First-principles data

1. Al₃PtAu₂ (P4/mmm): WC density of electronic states g(E) within roughly 0.2 eV on either side of the Fermi level 0.276 states/eV per atom
2. CrCo4Ga3 (P4/mmm): HISS theoretical VBM–CBM gap 0.0 eV
3. YLiO2 (P63/mmc): DFT-PBEsol E_f -2.9 eV/atom
4. TiMoReS6 (P3m1), at 2 GPa: DFT-HSE06 theoretical VBM–CBM gap 0.0 eV
5. Ga₄B₃As₇ (R3m), (0001)-plane biaxial strain: +2%: DFT-r2SCAN E_strained − E_unstrained 8.931 meV per atom, mean in-plane stress (negative in compression) 3.675 GPa
6. RuRhFe₂P₄ (Pm): MACE-MPA-0 (machine-learned potential) lowest Γ-point phonon frequency excluding acoustic modes (imaginary reported as negative) 89.45 cm^-1
7. SrSnS₂ (R3̄m): PET-OMAD-S (machine-learned potential) (remark: without LO-TO splitting) highest optical phonon frequency at Γ 238 cm^-1
8. Ru₃Pd₃Al₅Sn (Cmm2): LAK density of electronic states g(E) within roughly 0.4 eV on either side of the Fermi level 0.210 states/eV per atom
9. La₂S₂Te (P3̄m1): DFT-PBEsol mean atomic volume 29 Å³ per atom
10. Ga₂SiSe (Aem2): MS2 (remark: doubtful: it includes the strain energy of another functional's geometry) total-energy difference E − E(ordered I4̄2d) 26.20 meV per atom
11. SiC₂N₄ (Pn3̄m): evGW@r²SCAN threshold energy for strong absorption (10 per micrometer) 8.228 eV, reflectivity at 589 nm 3.965 %, 589 nm refractive index 1.497, k at 589 nm 0.000, 193 nm refractive index 1.707, k at 193 nm 0.000
12. HfZr2Pd4As4 (Pm): v2-sregTM density of electronic states g(E) within roughly 0.4 eV on either side of the Fermi level 0.233 states/eV per atom
13. double perovskite LiLa₂NbO₆, uniaxially strained by +1% along [001], zero transverse strain: DFT-r2SCAN E_strained − E_unstrained 0.634 meV per atom, stress along the uniaxial loading direction (positive for tension) 1.907 GPa
14. AuSnSb (P4₂22): DFT-HSE06 (remark: doubtful: it includes the strain energy of another functional's geometry) E_f 0.0 eV/atom
15. BeCu2SiS4 (Aem2): r²SCAN+D3(BJ) mean atomic volume 16 Å³ per atom
16. aluminium selenide (I4₁md): MACE-MPA-0 (machine-learned potential) modulus of rigidity (Hill average) 11.90 GPa, Young's modulus (Voigt–Reuss–Hill average) 30.92 GPa, C11 58.64 GPa, C12 14.50 GPa, C13 11.49 GPa, C33 42.41 GPa